Calculated properties

Pd/Ru(0001) (single adatom); transition-state theory on r²SCAN+rVV10 (remark: this method missed its lab check on barriers; the program warned about an electronic state; only a scale, as the barrier is under 3 kT); Γ_hop per path in the easiest direction at 400 °C 1.1e+11 s⁻¹
reaction RuCl4* + H* → RuCl3* + HCl* on Ru/Si-terminated CsCl-type RuSi(110) precovered with 12.3 H per nm², cell cross-section 0.97 nm^2; r²SCAN+rVV10//rev-vdW-DF2 (remark: the same calculation in rev-vdW-DF2 missed its lab check on clean surfaces' barriers; the surface itself rearranges; the layer rearranges into a higher form than its reference, and a lower one may exist); reaction barrier referenced to the separately adsorbed reactants 0.64 eV
monoclinic ZrO2 (P2_1/c), substitutional nitrogen on the oxygen site (NO), oxygen site having 3 zirconium neighbours, mean distance 2.09 Å, excess of spin-up over spin-down worth 1 μB at charge +2 and 0 μB at charge +1, charge +2 relaxed to a metastable form; r²SCAN (remark: one charge is never the lowest (negative U)); ΔQ (+2/+1) 2.03 amu^½ Å; maximum atomic displacement between charge states +2 and +1 0.17 Å
4H polytype SiC(11-20), adsorbed F coverage 29.8 nm⁻² on the initially clean surface, removal of one surface atom as SiF4(g), 1.07 nm^2 surface supercell; r²SCAN+rVV10 (remark: not checked against measurements; a rebuilt layer, which a real surface needn't reach; an upper bound); lowest removal energy found among the sites, with any ligands supplied by the surface -0.26 eV
second intermediate in the aqueous cleavage of the Si-O bond of Si(C6H5)(OH)2-OSiH3 (a cluster model of a low-k film or a silane's monolayer) by water (helped by H3PO4), 3 further explicit waters, etchant at 1 mol/L, associative path; at this point: adduct; B3LYP-D4/C-PCM; length of the Si–O bond to the leaving group 1.839 Å
gaseous La(SMe)3, name: tris(methanethiolato)lanthanum; CCSD(T)//ωB97X-D3(BJ) (remark: not checked against measurements); vertical ionisation energy (VIE) 8.55 eV; adiabatic ionization energy 7.76 eV; vertical electron affinity (VEA) 0.93 eV; adiabatic electron affinity (AEA) 1.04 eV; E(neutral) − E(anion) at the anion's equilibrium geometry 1.09 eV
CH3C(CH2)O* → CH3C(CH)O* + H* on W(110); RPBE//rev-vdW-DF2; transition-state energy relative to the adsorbed reactant 0.43 eV
activated complex through which InCl3 and BBr3 exchange ligands in the gas phase to form InBrCl2 and BBr2Cl, elementary reaction 1 of 2 in the spin-singlet route; ωB97X-D3(BJ); r(In–Cl) of the scissile bond 2.36 Å; In-Cl Mayer bond order (bond broken by the reaction) 0.79; r(B–Br) of the scissile bond 2.00 Å; B-Br Mayer bond order (bond broken by the reaction) 1.05; In–Br distance (bond formed in the reaction) 2.72 Å; MBO(In–Br) for the bond formed during the reaction 0.38
monoclinic HfO2, nitrogen–copper defect pair (N_{O}–Cu_{i}), charge -1, spin 1/2, on the O site with 4 Hf at a mean 2.20 Å, about C1 symmetry, nucleus: Hf with 7 O at 2.07 to 2.29 Å and 1 Cu at 2.68 Å, 2.68 Å from the atom with the most spin; r²SCAN on HSE06 geometries (remark: this charge is never the stable one); atomic spin population (Voronoi partitioning) 0.159 electrons
amorphous gallium zinc oxide with an atomic Ga:Zn ratio of 5:1, Zn atom (bonded to 4 O at 1.89 to 2.08 Å), pristine structure from quench run 8; LAK on r²SCAN geometries (remark: such values missed their lab check; a learned potential made the glass); ⁶⁷Zn quadrupole coupling constant (C_Q) -26.5 MHz
amorphous indium zinc oxide with an atomic In:Zn ratio of 1:1, O atom (bonded to 2 In and 2 Zn; 2.82 Å from the defect) at an O vacancy holding one H (charge +1; as H on metal; the missing O was bonded to 3 In and 1 Zn; nearest metals Zn at 1.8 Å, In at 2.2 Å, In at 2.3 Å, In at 2.8 Å and In at 2.9 Å); HSE06 on r²SCAN geometries (remark: such values missed their lab check; a learned potential made the glass); ¹⁷O quadrupole coupling constant (C_Q) 1.75 MHz
amorphous indium gallium zinc oxide with an atomic ratio of In:Ga:Zn = 3:1:2, In atom (bonded to 5 O; 3.87 Å from the defect) at interstitial H (charge +1; as a hydroxyl; nearest metals Zn at 2.4 Å, In at 2.5 Å, Zn at 2.7 Å, In at 2.8 Å and Ga at 2.8 Å); HSE06 on r²SCAN geometries (remark: such values missed their lab check, which had only other elements; a learned potential made the glass); C_Q(¹¹⁵In) -131 MHz
AlN, hafnium–titanium defect pair (HfAl–TiAl), charge +1, spin 1/2, about Cs symmetry, nucleus: Al with 4 N at 1.88 to 1.93 Å, 2.99 Å from the atom with the most spin; DD-PBE0 on HSE06 geometries; ²⁷Al nuclear quadrupole coupling constant (NQCC) 4.22 MHz; atomic spin population (Voronoi partitioning) 0.008 electrons
amorphous In-Zn oxide (In:Zn = 2:1), O atom (neighbours Zn at 1.97 Å (which has 4 O), In at 2.02 Å (5 O), Zn at 2.04 Å (5 O); 3.74 Å from the defect) at an O vacancy (charge 0; the missing O was bonded to 1 In and 3 Zn; nearest metals Zn at 1.9 Å, In at 2.2 Å, Zn at 2.3 Å, Zn at 2.3 Å and In at 3.3 Å), 1 eV broadening, energy scale calibrated to ZnO's measured peak; r²SCAN with half a core hole (remark: such values missed their lab check; a learned potential made the glass; includes a lasting rearrangement of the glass); O K-edge absorption onset at a cross section of 0.25 Mb 530.76 eV; E_centroid (O K-edge XAS, 528–548 eV) 538.35 eV; energy of the 1st of 3 peaks in the oxygen K-edge X-ray absorption spectrum 532.6 eV; position of the 2nd of 3 oxygen K-edge absorption peaks 535.0 eV; O K-edge absorption peak energy (3rd of 3 peaks) 541.0 eV
Nb4N3 (I4/mmm), oxygen in an interstitial position (O_{i}), additional low-lying site, O in 6-fold Nb coordination, offset by 2.07 Å from the nearest unrelaxed Nb position; r²SCAN; lowest of the three local vibrational mode energies of O (host atoms fixed) 35 meV; ħω_2 of O in the frozen host (ω1 ≤ ω2 ≤ ω3) 35 meV; highest vibrational mode energy ħω of O (host atoms fixed) 41 meV
carbon substituting for hafnium near the interface of amorphous HfO2 on amorphous InGaZn4O7, z = 1.2 Å into a-HfO2 (z = 0 at interface 1), bonding neighbors: 5 O; HISS (remark: one site in one model; includes a wider rearrangement of the stack; involves a charge at which the stack's own anions bond to each other; the same calculation in HSE06 missed its lab check); effective correlation energy U for defect charge q = +1 -1.29 eV
ScF3(100) (5-fold-coordinated site), top Sc atom (originally bonded to 5 F) carrying 2 C2H5 (the surface has 2 F fewer), 1.62 nm^2 surface supercell; r²SCAN+rVV10 (remark: includes a rearrangement of the surface); Sc Bader charge 2.14 e; sum of the Bader charges of the ligands -1.06 e; Δz(Sc), outward positive 0.03 Å; shortest Sc–surface bond length 2.02 Å; number of bonds still linking the Sc atom to the surface 4
bare Mo(110), band of the symmetric Mo-F stretch of F bonded to three Mo (one mode per cell) at the reacting site before the step WF5* → WF4* + F* (earlier: WF6 dissociates at its bond to F), 1.1 nm² cell; rev-vdW-DF2 (remark: not checked against measurements); infrared intensity per cell for polarization perpendicular to the surface 1.9 km/mol
AlMe2(OiPr) adsorbed on GaN(0001), with NH2 on three in four of the top Ga atoms and NH3 on the rest, 0.95 intact molecules per nm²; r²SCAN+rVV10 (remark: the slab has an unscreened polarization field); Bader charge on the adsorbate (net, positive for electron loss) 0.02 e; adsorbate-induced shift of the vacuum level 0.60 eV
the reaction SiH2Cl2* → SiH2Cl* + Cl* on Si-terminated TaSi2(10-12) precovered with 7.9 Br per nm², 1.53 nm² cell; RPBE//rev-vdW-DF2 (remark: the layer has a lower arrangement that the search missed; the surface itself rearranges; the layer rearranges into a higher form than its reference, and a lower one may exist; may include a further rebuilding of the surface; only an estimate, as no saddle converged; it binds differently on the clean surface); ETS(covered) − ETS(clean), both relative to the gas phase 3.36 eV
β-phase Si3N4 (0001) surface functionalized with NH2 at 6.0 groups/nm² and NH at 6.0 groups/nm², etch step (*N)2(*NH)GeF + HF(g) + H2O(g) → (*N)2GeF2···*NH2 + H2O(g) (HF adding across the Ge-N back bond (to *NH), with H2O as the proton's relay; Ge in place of the reacting Si atom), supercell cross-section 1.50 nm²; HSE06-D3(BJ)//r²SCAN+rVV10 with a ωB97M-V cluster correction (remark: not checked against measurements; a proton is already shared or passed in the adsorbed state); ΔE_ads of the co-adsorbed reactant pair (negative if favorable) -1.14 eV
HfSi2 (Cmcm), free-standing 1.18 nm thick (110) film, 20 atomic layers, both faces Si-terminated and cut 0.38 Å above the next Si layer, 300 K, current along [001]; RPBE on rescaled r²SCAN geometries (remark: not checked against measurements); ballistic conductance normalised to width 4.59 G₀/nm; ballistic conductance per unit cross-sectional area 0.298 ×10¹⁵ S/m²; ratio of ballistic conductance per cross-sectional area to that of the bulk 0.694; bulk-normalized conductivity (CRTA, same τ as bulk) 0.405
the reaction SiF3CH3* → SiF2CH3* + F* on Si/Ti-terminated C54-TiSi2(131) (axes a < b < c); RPBE//rev-vdW-DF2 (remark: not checked against measurements); reaction energy E_rxn, non-interacting separate adsorbates -0.78 eV
CeO2 (Fm-3m), C1 fluorite lattice, fully relaxed shear along [100] on the (001) plane; RPBE (remark: not checked against measurements; in r2SCAN an instability sets in before the peak); engineering shear strain γ at the ideal shear strength 38.5 %